First-principles data

With r²SCAN, we obtain for Ru3O3F8 (space group C2/c, #15) a magnetic moment of 0.00 μB/atom.
Calculations on Ba8O(O2)7 (space group P4/nmm, #129) with r²SCAN yield a G-modulus of 39 GPa and an elastic modulus of 99 GPa.